First-principles data

Compound  Space group  Case  Functional  Remark  Result
Al2SbAs  P-4m2  Zr-on-Al substitution, ordered alloy  r²SCAN+rVV10 with HSE06 band edges + a polaron self-interaction correction  this method missed its lab check on levels  zero phonon line (hole capture at charge 0) 0.98 eV; relaxation energy (hole capture at charge 0) 0.13 eV; mean phonon energy (hole capture at charge 0) 29 meV; lower bound on the Huang Rhys factor (hole capture at charge 0) 4.6; classical barrier to nonradiative capture (hole capture at charge 0) 1.32 eV; emission width at 300 K (hole capture at charge 0) 0.21 eV
rhombohedral LaAlO3  R-3c  vanadium (V, which isn't a vacancy) on Al's site  r²SCAN with HSE06 band edges  this method missed its lab check on levels  zero phonon line (hole capture at charge 0) 3.03 eV; relaxation energy (hole capture at charge 0) 0.91 eV; mean phonon energy (hole capture at charge 0) 82 meV; lower bound on the Huang Rhys factor (hole capture at charge 0) 11.1; classical barrier to nonradiative capture (hole capture at charge 0) 1.22 eV; emission width at 300 K (hole capture at charge 0) 0.67 eV
GaAl7N8  Cm  K-on-Al substitution, ordered alloy, Wyckoff position 2a, coordinated by 4 N at an average distance of 1.90 Å  DD-RSH-CAM  a lower state may be missing  zero phonon line (electron capture at charge -1) 3.12 eV; relaxation energy (electron capture at charge -1) 0.87 eV; mean phonon energy (electron capture at charge -1) 71 meV; lower bound on the Huang Rhys factor (electron capture at charge -1) 12.3; classical barrier to nonradiative capture (electron capture at charge -1) 1.46 eV; emission peak if radiative (electron capture at charge -1) 2.25 eV
zinc-blende ZnS  F-43m  interstitial C  HSE  a lower state may be missing; this method missed its lab check on levels  zero phonon line (electron capture at charge +1) 1.96 eV; relaxation energy (electron capture at charge +1) 0.58 eV; mean phonon energy (electron capture at charge +1) 55 meV; lower bound on the Huang Rhys factor (electron capture at charge +1) 10.7; classical barrier to nonradiative capture (electron capture at charge +1) 0.81 eV; emission peak if radiative (electron capture at charge +1) 1.38 eV
wurtzite beryllium monoxide  P6_3mc  Pb-on-Be substitution  r²SCAN with HSE06 band edges  -  zero phonon line (electron capture at charge +1) 5.79 eV; relaxation energy (electron capture at charge +1) 1.15 eV; mean phonon energy (electron capture at charge +1) 101 meV; lower bound on the Huang Rhys factor (electron capture at charge +1) 11.4; classical barrier to nonradiative capture (electron capture at charge +1) 4.71 eV; emission width at 300 K (electron capture at charge +1) 0.82 eV
Mg3CdTe4  P-43m  Ta on Mg's site, an ordered alloy  r²SCAN+rVV10 with HSE06 band edges  -  zero phonon line (electron capture at charge +2) 2.01 eV; relaxation energy (electron capture at charge +2) 0.22 eV; mean phonon energy (electron capture at charge +2) 25 meV; lower bound on the Huang Rhys factor (electron capture at charge +2) 9.2; classical barrier to nonradiative capture (electron capture at charge +2) 3.55 eV; emission width at 300 K (electron capture at charge +2) 0.26 eV
zinc telluride  -  Pt at an interstitial site  DD-RSH-CAM  a lower state may be missing; a charge may not be stable; this method missed its lab check on levels  zero phonon line (electron capture at charge +1) 2.47 eV; relaxation energy (electron capture at charge +1) 0.17 eV; mean phonon energy (electron capture at charge +1) 20 meV; lower bound on the Huang Rhys factor (electron capture at charge +1) 8.7; classical barrier to nonradiative capture (electron capture at charge +1) 7.56 eV; emission peak if radiative (electron capture at charge +1) 2.29 eV
YAG (yttrium aluminium garnet)  Ia-3d  Bi-on-Y substitution  HSE  -  zero phonon line (electron capture at charge +1) 4.88 eV; relaxation energy (electron capture at charge +1) 0.93 eV; mean phonon energy (electron capture at charge +1) 76 meV; lower bound on the Huang Rhys factor (electron capture at charge +1) 12.3; classical barrier to nonradiative capture (electron capture at charge +1) 4.17 eV; emission peak if radiative (electron capture at charge +1) 3.95 eV